We ran r2SCAN on GaCr₅Se₈ (C2/m) and found that its Cr–Se nearest-neighbor distance is 2.49 angstrom and its Ga–Se nearest-neighbor distance is 3.35 angstrom.